Calculated properties

## TaNbP2 (Pc), (010) surface, 9.4 Å film
PBEsol results
γ_surf: 2.62 J/m^2

## (100) C11b NbSi2 surface, 6.6 Å film
r2SCAN results
γ_surf: 2.34 J/m^2

## (001) orthorhombic FeCo surface (Imma, #74), 4.0 Å film
MEAM (force field) results
γ_surf: 2.38 J/m^2

## (001) rutile TiO2 surface, 4.4 Å film
PBE+U results
remark: doubtful: it includes the strain energy of another functional's geometry
γ_surf: 2.04 J/m^2
measured: TiO2 (rutile, P42/mnm): mean surface energy 2.2 J/m² (anhydrous surface)

## (100) monoclinic VCsAs2Te7 surface (C2, #5), 10.6 Å film
PET-OMat-S (machine-learned potential) results
γ_surf: 0.18 J/m^2

## (11-20) rhombohedral Al2Ga3As5 surface (R3m, #160), 6.1 Å film
PET-OMAD-S (machine-learned potential) results
γ_surf: 0.72 J/m^2

## Ge5Si2C3 (R3m), (11-20) surface, 3.5 Å film
PET-OMat-S (machine-learned potential) results
γ_surf: 0.51 J/m^2

## inverse Heusler Mn2RuSi (F-43m), (110) surface, 8.1 Å film
r2SCAN results
remark: doubtful: it includes the strain energy of another functional's geometry
γ_surf: 2.49 J/m^2